Calculated properties

compound; case; method; interatomic distance between Si and the 4th nearest of the oxygen atoms neighboring it or its starting position [Å]; longitudinal spring constant between silicon and its 4th nearest oxygen atom among the neighbors of its relaxed and initial positions [eV/Å²]; distance r(Si–In) to the 2 nearest In atoms adjacent to Si or to its site before relaxation [Å]; Si–In stretching force constant for the 2 nearest In atoms among the neighbors of Si and of its initial site [eV/Å²]; silicon–indium separation (3rd closest In atom neighbouring Si or its initial position) [Å]; longitudinal spring constant between silicon and its 3rd nearest indium atom among the neighbors of its relaxed and initial positions [eV/Å²]
cubic In2O3; Si(O), charge +4, Si relaxed off the site, like an interstitial beside a vacancy; DFT-r2SCAN; 1.66; 20.5; 2.85; 5.4; 2.90; 4.2